Calculations on ordered Cs₀.₅Na₁.₅O (C2/m) with r²SCAN yield a D_calc of 3.40 g/cm^3, an E_compound − E_competing phases of 61 meV/atom and an E_coh per atom of 2.83 eV atom⁻¹.